Ir in place of one Ti atom 1.3 Å below the Al-terminated γ-TiAl(110) surface, indices of the four-atom cell by RPBE on rescaled rev-vdW-DF2 geometries (remark: the same calculation in rev-vdW-DF2 missed its lab check on pure metals) => substitution energy E_sub (Ir on the Ti site, elemental solid reference states) -1.04 eV, segregation energy ΔE_seg referenced to a like site 4.2 Å beneath the surface (negative values favour this site) -0.52 eV
gas-phase abstraction Ir(Me-amd)(CO)₂ + O → Ir(CH₃NC(CH₂)NCH₃)(CO)₂ + OH, Me-amd: N,N'-dimethylacetamidinate by PBE0-D3(BJ)//ωB97X-D3(BJ) (remark: the same calculation in ωB97M-V missed its lab check on activation energies) => 298 K activation enthalpy for the triplet channel measured from the separated-reactant asymptote -29.6 kJ mol⁻¹
a-Al₂O₃ with F coverage of 7.2 nm⁻², surface Al atom (bonded to F and 4 O, and to O of the adsorbate; 1.8 Å below the adsorbate-free surface's top heavy atom) beside intact adsorbed W(CO)6, coverage 0.90 per nm² by r2SCAN on r2SCAN+rVV10 geometries (remark: one small patch, and a learned potential made the glass; the surface is metastable, as it has a lower form) => initial-state Bader charge of Al (no core hole) 2.53 e, Bader charge of Al with the core hole (hole charge included) 3.00 e
In-Ga-Zn oxide (amorphous, 2:1:3 metal atomic ratio), Zn atom (bonded to 4 O; 3.68 Å from the defect) at an O vacancy (charge 0; the missing O was bonded to 3 In and 1 Zn; nearest metals In at 2.2 Å, In at 2.3 Å, Zn at 2.4 Å, Zn at 3.2 Å and Zn at 3.2 Å) by LAK on r2SCAN geometries (remark: such values missed their lab check; a learned potential made the glass; it may ionize in a larger cell; includes a lasting rearrangement of the glass) => ⁶⁷Zn C_Q -20.3 MHz
(111) face of silicon with every top atom singly terminated by hydrogen and a subsequent HCl loading of 3.5 nm⁻², recoil ejection of Cl from the surface, kick along the outward normal to the Cl atom, which has 1 Cl-Si bond to the surface and is outermost, 1.15 nm² cell at 0 K, one trajectory after a recoil of 4.271 eV, the departing fragment being the kicked atoms with any ligands that hung on them, less any that have broken away by r2SCAN molecular dynamics => Δz_frag at t = 293.94 fs 3.50 Å
hydroxylated monoclinic HfO2(-111), with 2.3 terminal OH and 2.3 bridging OH per nm², band of the rock of CH3 bonded to S (2 modes per cell) at the reacting site after the step OH* + MeSO3H → O3SMe* + H2O, 1.3 nm² cell by DFT-PBEsol (remark: not checked against measurements; the product may have lower forms) => per-cell infrared absorption intensity for light polarized normal to the surface 2.4 km/mol
a-InGaZnO₄ (low density, 5.24 g/cc), O atom (bonded to 2 In, 1 Ga and 1 Zn; 3.05 Å from the defect) at an O vacancy with one H 2.1 Å away (charge -1; as H on metal; the missing O was bonded to 2 Ga and 1 Zn; the metals nearest to the vacant site are Ga at 1.4 Å, Ga at 1.4 Å, Zn at 1.9 Å, Ga at 3.8 Å and In at 3.8 Å) by DFT-r2SCAN (remark: not checked against measurements; a learned potential made the glass; metals trap two of the electrons, and in HSE06 such forms are almost never as stable as charge +1; without the cell's charged background, about 0.2 eV higher per unit of positive charge; with the core hole its sign may differ) => initial-state O 1s core-level binding energy shift relative to the O average in the defect-free film -0.38 eV, O 1s binding energy shift without final-state effects, relative to the same atom in the absence of the defect -0.17 eV
(101) face of α-cristobalite (SiO₂) bearing 4.9 single silanols (≡Si–OH) per square nanometre, reaction O-H* + GeF4 → O-GeF3* + HF (first ligand exchange), 1.63 nm² cell by r2SCAN+rVV10 => change in outward dipole moment per cell from the pre-reaction to the post-reaction surface (any gaseous product removed) -0.06 e Å